DFT results

Task: estimate the r²SCAN+SOC result for a (10-10)-oriented surface of hexagonal MgScGa (space group #194) (8.2 Å thick film).
Answer: density of states within about 0.2 eV of the Fermi level 0.973 states/eV per atom

Task: estimate the rSCAN result for orthorhombic PdPtF<sub>8</sub> (space group #44) (remark: doubtful: it includes the strain energy of another functional's geometry).
Answer: formation energy -1.39 eV/atom

Task: estimate the PET-OMAD-S (machine-learned potential) result for V<sub>Zn</sub> (q = 0) in monoclinic Ti<sub>2</sub>ZnO (space group #11) (32-atom supercell, referenced to the pure elements).
Answer: formation energy 1.78 eV

Task: estimate the HSE06 result for a (100)-oriented surface of tetragonal MgLa<sub>2</sub>SiO<sub>6</sub> (space group #87) (5.4 Å thick film).
Answer: electron affinity 1.48 eV

Q: What does r²SCAN+rVV10 give for tetragonal Zr<sub>6</sub>Pb<sub>2</sub>O (space group #128)?
A: The density of states within about 0.4 eV of the Fermi level is 0.640 states/eV per atom.

Task: estimate the HSE06 result for orthorhombic Sr<sub>3</sub>V<sub>2</sub>O<sub>5</sub>H<sub>2</sub> (space group #71) (remark: not the ground state).
Answer: largest spin moment on one atom 1.486 μB

Task: estimate the N12 result for the (10-11) surface of Li2CeN2 (space group P-3m1) (8.0 Å film).
Answer: electron affinity 1.86 eV

Q: What does HSE06 give for trigonal Co<sub>2</sub>AuCu<sub>3</sub>Sn<sub>6</sub> (space group #149)?
A: The density of states within about 0.4 eV of the Fermi level is 0.324 states/eV per atom.

Q: What does LAK give for V<sub>Mg</sub> (q = 0) in rhombohedral MgIn<sub>2</sub>SnO<sub>6</sub> (space group #146) (40-atom supercell, referenced to the pure elements) (remark: doubtful: it includes the strain energy of another functional's geometry)?
A: The formation energy is 9.93 eV.

Task: estimate the HSE06 result for Sr<sub>Ta</sub> in beta-Ta<sub>2</sub>N (1 out of 18).
Answer: substitution energy 3.99 eV

Q: What does PBEsol give for PdCuZnAl (space group P4mm) (remark: without LO-TO splitting)?
A: The highest zone-center phonon frequency is 305 cm-1.

Q: What does PBEsol give for a (11-20)-oriented surface of hexagonal YAlCO (space group #186) (6.9 Å thick film)?
A: The electron affinity is 1.96 eV.

Task: estimate the M06 result for trigonal MgZn<sub>2</sub>SeTe<sub>2</sub> (space group #156).
Answer: calculated widest gap near the Fermi level 1.962 eV and calculated gap between filled and empty levels 1.962 eV

Task: estimate the GAM result for tetragonal Cs<sub>2</sub>NbSeCl<sub>5</sub> (space group #107) (remark: without LO-TO splitting).
Answer: highest zone-center phonon frequency 333 cm-1

Q: What does LDA give for a (110)-oriented surface of cubic TiAuAl (space group #216) (10.7 Å thick film)?
A: The work function is 3.94 eV.

Task: estimate the HSE06 result for Se<sub>O</sub> in 2H delafossite AgAlO<sub>2</sub> (1 out of 16) (remark: doubtful: it includes the strain energy of another functional's geometry).
Answer: substitution energy 4.99 eV

Q: What does N12-SX give for a (100)-oriented surface of tetragonal BaMgAsF (space group #129) (8.7 Å thick film) (remark: doubtful: it includes the strain energy of another functional's geometry)?
A: The surface energy is 0.78 J/m2.

Q: What does TM give for Cl<sub>O</sub> (next to 1 Nb) in monoclinic Mg<sub>3</sub>Nb<sub>2</sub>O<sub>8</sub> (space group #12) (1 out of 16) (remark: doubtful)?
A: The net spin moment of the cell is 0.055 μB and the largest spin moment on one atom is 0.054 μB.

Q: What does PBEsol give for NaTl3Br4 (space group Cmmm)?
A: The formation energy is -1.07 eV/atom.

Task: estimate the PBEsol result for high-temperature BaGeO<sub>3</sub>.
Answer: calculated band gap 3.66 eV

Task: estimate the PBEsol result for Ir2CuO6 (space group P42/mnm).
Answer: calculated band gap 0.00 eV

Q: What does optPBE-vdW give for tetragonal Y<sub>8</sub>Ti (space group #139) (remark: doubtful: it includes the strain energy of another functional's geometry)?
A: The formation energy is 0.11 eV/atom.

Q: What does SevenNet-0 (machine-learned potential) give for a neutral Cs vacancy in CsUZrTe5 (space group Pmma) (32-atom cell, from the pure elements)?
A: The formation energy is 2.34 eV.

Q: What does PBEsol give for Cd<sub>Zn</sub> (q = 0) in orthorhombic Cd<sub>2</sub>HgZnTe<sub>4</sub> (space group #25) (32-atom supercell, referenced to the pure elements)?
A: The formation energy is 0.01 eV.